Calculated properties

With DFT (r2SCAN), we obtain for bulk BP (F-43m) in which 1.56% of the boron sites are occupied by silicon (impurity density 6.7×10²⁰ cm⁻³) (periodically repeated neutral impurity with -43m point symmetry, at the pure host's r2SCAN lattice constants) (remark: not checked against measurements) an average Si nearest-neighbor distance of 2.162 Å, a displacement Δr of Si relative to the host lattice site of 0.00 Å and an average nearest-neighbor distance of the replaced atom in the undoped crystal of 1.964 Å. Calculations on AlSb (F-43m) with Si on 1.56% of the Sb sites (2.7×10²⁰ cm⁻³) (periodic array of neutral dopants, at the undoped r2SCAN+rVV10 lattice, site symmetry -43m) with DFT (r2SCAN) (remark: not checked against measurements) yield an average Si nearest-neighbor distance of 2.453 Å, a displacement Δr of Si relative to the host lattice site of 0.00 Å and an average nearest-neighbor distance of the replaced atom in the undoped crystal of 2.667 Å. With DFT (r2SCAN), we obtain for P-4m2 GaAlAs2 with 6.8×10²⁰ Si atoms/cm³ occupying 3.12% of the As positions (ordered alloy, periodic array of neutral dopants, at the undoped r2SCAN lattice, site symmetry mm2) (remark: not checked against measurements) an average Si nearest-neighbor distance of 2.403 Å, a min. NN distance of Si of 2.384 Å, a longest bond distance from Si to its first coordination shell of 2.422 Å, a displacement Δr of Si relative to the host lattice site of 0.00 Å and an average nearest-neighbor distance of the replaced atom in the undoped crystal of 2.457 Å. With DFT (r2SCAN), we obtain for Si-doped Zn2SnO4 (P4122) with 6.25% of the Sn sites substituted (7.7×10²⁰ cm⁻³) (periodic array of neutral dopants, at the undoped r2SCAN lattice, site symmetry 2) (remark: not checked against measurements) an average Si nearest-neighbor distance of 1.842 Å, a min. NN distance of Si of 1.784 Å, a longest bond distance from Si to its first coordination shell of 1.896 Å, a displacement Δr of Si relative to the host lattice site of 0.03 Å and an average nearest-neighbor distance of the replaced atom in the undoped crystal of 2.076 Å.